{"formula": "an As vacancy with added 2 H near the interface of Al2O3 on Ga-terminated GaAs(001)", "case": "1.7 Å into the GaAs from interface 1, the upper cation-terminated (001) face of GaAs against Al2O3", "xc": "HSE06", "remark": "one site in one model; this method missed its lab check", "isotropic Ga-69 hyperfine coupling of the atom with the most spin (charge state -2) [MHz]": 2254.4}
{"formula": "V_As near the HfO2/GaAs(001) interface (Ga-terminated GaAs)", "case": "1.8 Å from interface 1 toward the GaAs bulk, top cation-terminated (001) GaAs/HfO2 boundary, bonds to 4 Ga", "xc": "HSE06", "remark": "one site in one model; this method missed its lab check", "isotropic Ga-69 hyperfine coupling of the atom with the most spin (charge state 0) [MHz]": 2252.3}